Calculated properties

According to rev-vdW-DF2, inward diffusion of H at the Co/Si-terminated CoSi2(110) surface (1.2 H atoms/nm², from its most stable site up to 2.15 Å deep to that 2.15 to 4.3 Å deep) (remark: not checked against measurements; not the effective barrier, as the route passes a lower minimum that would trap the atom) has an energy of the saddle point relative to the starting site, without zero-point energy of 0.26 eV.

At the r2SCAN+rVV10 on rescaled rev-vdW-DF2 geometries level, inward diffusion of O at the Si-terminated Mo3Si(110) surface (the most weakly bound atom of an adsorbed layer of 10.3 O atoms/nm² (7 per cell), with the others left on the surface, from its most stable site up to 2.15 Å deep to that 2.15 to 4.3 Å deep) (remark: not checked against measurements; metastable, as a structure with another adatom moved lies over 1 eV lower; not the effective barrier, as the route passes a lower minimum that would trap the atom) shows an energy of the saddle point relative to the starting site, without zero-point energy of 1.37 eV.

According to rev-vdW-DF2, outward diffusion of Cl at the Si-terminated C49-TiSi2(021) surface (axes a < c < b, 1.2 Cl atoms/nm², from its most stable site 2.37 to 4.73 Å deep to that up to 2.37 Å deep) (remark: not checked against measurements; the real surface would probably be partly covered by its own adatoms; metastable, as a structure with a displaced host atom lies over 1 eV lower; the saddle leads to a state with a displaced host atom; not the effective barrier, as the route passes a lower minimum that would trap the atom) has an energy of the saddle point relative to the starting site, without zero-point energy of 0.86 eV.

At the rev-vdW-DF2 level, S out-diffusion at Al-terminated Al3Ta(110) (1.4 S atoms/nm², from the most stable site 2.15–5 Å below the surface to the most stable surface site) (remark: not checked against measurements; metastable, as a structure with a displaced host atom lies over 1 eV lower; the saddle leads to a state with a displaced host atom; not the effective barrier, as the route passes a lower minimum that would trap the atom) shows an energy of the saddle point relative to the starting site, without zero-point energy of 0.67 eV.